Computed values

At the r2SCAN+rVV10 level, a (10-10)-oriented NiMoAs surface (space group P-62m) (15.5 Å film) shows a density of states within about 0.2 eV of the Fermi level of 0.697 states/eV per atom.

At the optB88-vdW level, ScTi2PtN (space group I4/mcm) shows a density of states within about 0.4 eV of the Fermi level of 0.611 states/eV per atom.

At the PBEsol level, Li at the Zn position (next to 5 Pd, 1 Ti and 8 Zn) in Zn3Pd2Ti (space group P4mm) (1 in 12) shows a lattice constant a of 3.159 Å, a lattice constant c of 8.546 Å, a mean distance from the doped site to its 14 nearest neighbours of 2.822 Å and a change in volume per atom of -0.252 %.

At the HISS level, a (010)-oriented SnRuLa3 surface (space group P2_1/m) (10.9 Å film) (remark: doubtful: it includes the strain energy of another functional's geometry) shows a surface energy of 0.93 J/m².

According to AM05, neutral Ti on the Ge site in VTiGe (space group I4/mmm) (30-atom cell, from the pure elements) (remark: doubtful: it includes the strain energy of another functional's geometry) has a formation energy of 3.41 eV.

At the AM05 level, In at the Mg position in Pt6MoMg (space group P4/mmm) (1 in 4) shows a density of states within about 0.4 eV of the Fermi level of 0.714 states/eV per atom.

At the BLYP level, Ir substituting for Sr (6-fold site) in Sr3SiO5 (space group P4/ncc) (1 in 12) shows a net spin moment of the cell of 1 μB and a largest spin moment on one atom of 0.659 μB.

According to AM05, In3Pt2PdTi3 (space group P-6) has a density of states within about 0.4 eV of the Fermi level of 0.752 states/eV per atom, a spin polarisation near the Fermi level of 3.76 % and a largest spin moment on one atom of 0.210 μB.

At the PBEsol level, InAlPt3Pd3 (space group C2/m) shows a bulk modulus of 210 GPa.

At the PBEsol level, a (101)-oriented Co2EuP2 surface (space group I4/mmm) (10.6 Å film) shows a mean distance to the nearest neighbour of 2.289 Å, a distance between the film's outermost nuclei of 9.645 Å and a shortest distance between two atoms of 2.092 Å.

According to BEEF-vdW, Sn at the Sb position in AgK2Fr3Sb2 (space group R-3m) (1 in 8) has a net spin moment of the cell of 1 μB and a largest spin moment on one atom of 0.219 μB.

At the r2SCAN+SOC level, Nb2TaSi6 (space group C222) shows a volume of 14.5 Å³ per atom.

According to r2SCAN, Ta3NbW5 (space group Imm2) has a density of 17.18 g/cm³, a mean distance to the nearest neighbour of 2.758 Å, a lattice constant a of 3.213 Å, a lattice constant b of 9.671 Å, a lattice constant c of 9.675 Å and a mean distance from Nb to its 14 nearest neighbours of 2.988 Å.

According to LDA, AgSbSe (space group Pnma) (remark: doubtful: it includes the strain energy of another functional's geometry) has a formation energy of 0.06 eV per atom.

At the r2SCAN+D3(BJ) level, Cu at the Zn position (site 5 of 5) in Zn5Mg2S6Se (space group R3m) (1 in 15) (remark: doubtful: the moment doesn't fit the electron count, so bands are partly filled on this k-mesh) shows a net spin moment of the cell of 0.745 μB and a largest spin moment on one atom of 0.277 μB.

At the TM level, a (11-20)-oriented IrCr surface (space group P-6m2) (6.6 Å film) shows a density of states within about 0.2 eV of the Fermi level of 1.090 states/eV per atom.

According to HSE06, the (110) surface of W2MoGe2Si4 (space group I4mm) (4.6 Å film) has a work function of 4.52 eV.

According to rev-vdW-DF2, a two-dimensional crystal of CBiO3 (space group R-3m) (1 layer) has an electron affinity of 3.19 eV.

At the r2SCAN+D3(BJ)-ATM+SOC level, a (001)-oriented GaLa2N3 surface (space group C2/c) (5.9 Å film) shows a surface energy of 1.55 J/m².

According to HSE06, Au at the Pd position (site 3 of 3) in In6Pd5 (space group C2/m) (1 in 15) has a density of states within about 0.4 eV of the Fermi level of 0.262 states/eV per atom.

According to HSE06, Y at the vanadium position in tetragonal scheelite VBiO4 (25% Y) (remark: doubtful: two programs disagree under PBEsol) has a calculated widest gap near the Fermi level of 2.384 eV.

At the TASK level, ZnYInGeN4 (space group C2) shows a reflectance at 589 nm of 17.43 %, a refractive index at 589 nm of 2.433, an extinction coefficient at 589 nm of 0.000, a refractive index at 193 nm of 2.572 and an extinction coefficient at 193 nm of 1.294.

At the WC level, B at the N position in CrBa3N3 (space group P6_3/m) (1 in 12) shows a density of states within about 0.4 eV of the Fermi level of 0.309 states/eV per atom, a spin polarisation near the Fermi level of -2.99 %, a net spin moment of the cell of 0.498 μB and a largest spin moment on one atom of 0.129 μB.

According to r2SCAN+rVV10, a (101)-oriented MnTl2Cl2Br4 surface (space group I4/mmm) (11.4 Å film) has a net magnetic moment of 0.33 μB per atom.